Simulation summary

layer of H adatoms on Rh(100), 15.5 H/nm² by RPBE on rescaled rev-vdW-DF2 geometries (remark: the same calculation in rev-vdW-DF2 missed its lab check on pure metals) -> mean E_ads per H vs. ½ H2(g), negative = exothermic -0.32 eV
layer of atomic H on the Al-terminated γ-TiAl(110) surface, indices of the four-atom cell, 10.2 H atoms/nm² by RPBE on rescaled rev-vdW-DF2 geometries (remark: the same calculation in rev-vdW-DF2 missed its lab check on pure metals) -> mean E_ads per H vs. ½ H2(g), negative = exothermic -0.25 eV
layer of atomic H on the ferromagnetic Ni(111) surface, 10.5 H/nm² by rev-vdW-DF2 (remark: this method missed its lab check on pure metals) -> mean E_ads per H vs. ½ H2(g), negative = exothermic -0.55 eV